Calculated properties

Calculations on ZnCd4S4Te [I-4m2] with PBEsol yield a conduction-band effective mass of 0.09 mₑ.